Calculated properties

[SevenNet-l3i5 (machine-learned potential)] Rb2AgF5 (P4/mmm): G_VRH = 6.52 GPa, VRH Young's modulus = 17.32 GPa, elastic constant C11 = 25.01 GPa, elastic constant C12 = 5.04 GPa, elastic constant C13 = 13.42 GPa, elastic constant C33 = 54.77 GPa
[MACE-MPA-0 (machine-learned potential)] tetragonal Lu2Ga (I4/mmm): G_VRH = 31.81 GPa, VRH Young's modulus = 80.39 GPa, elastic constant C11 = 94.86 GPa, elastic constant C12 = 24.18 GPa, elastic constant C13 = 48.02 GPa, elastic constant C33 = 80.97 GPa
[PET-OMat-S (machine-learned potential)] monoclinic Pt3PdSi2 (Cm) (remark: doubtful: the cell is unstable against strain in DFT): G_VRH = 31.34 GPa, VRH Young's modulus = 88.99 GPa, ν_H = 0.420, longitudinal sound speed in the polycrystalline material = 4.146 km/s, speed of sound (shear waves, polycrystal) = 1.541 km/s, Debye temperature derived from elastic moduli = 208.1 K
[DFT (PBEsol)] hexagonal KCdSb (P63/mmc): G_VRH = 16.36 GPa, VRH Young's modulus = 40.06 GPa, elastic constant C11 = 81.03 GPa, elastic constant C12 = 30.74 GPa, elastic constant C13 = 8.81 GPa, elastic constant C33 = 19.51 GPa
[MACE-MPA-0 (machine-learned potential)] orthorhombic ZrNb2C2 (Immm): G_VRH = 106.3 GPa, VRH Young's modulus = 272.1 GPa, ν_H = 0.281, longitudinal sound speed in the polycrystalline material = 7.034 km/s, speed of sound (shear waves, polycrystal) = 3.885 km/s, Debye temperature derived from elastic moduli = 532.2 K
[PET-OMAD-S (machine-learned potential)] trigonal ordered ZnSe0.5Te0.5 (P3m1): G_VRH = 24.79 GPa, VRH Young's modulus = 64.63 GPa, elastic constant C11 = 89.75 GPa, elastic constant C12 = 40.89 GPa, elastic constant C13 = 31.26 GPa, elastic constant C33 = 106.7 GPa
[PET-OMAD-S (machine-learned potential)] tetragonal Ti2N2O (I4/mmm): G_VRH = 42.41 GPa, VRH Young's modulus = 117.7 GPa, elastic constant C11 = 232.8 GPa, elastic constant C12 = 161.2 GPa, elastic constant C13 = 136.5 GPa, elastic constant C33 = 234.4 GPa
[PET-OMAD-S (machine-learned potential)] BeHg2Cd2S5 (Imm2): G_VRH = 20.63 GPa, VRH Young's modulus = 55.90 GPa, ν_H = 0.355, longitudinal sound speed in the polycrystalline material = 3.950 km/s, speed of sound (shear waves, polycrystal) = 1.873 km/s, Debye temperature derived from elastic moduli = 222.4 K